| compound | functional | freeze-out temperature [K] |
|---|---|---|
| GaP containing 1×10¹⁴ Mg atoms/cm³ and strained by +0.6% | effective-mass theory with HSE06 parameters and dopant level, in ionisation statistics | 61.8 |